1. TiNb2Sn (space group P42/mmc): DFT-r2SCAN average volume per atom 18.5 Å^3/atom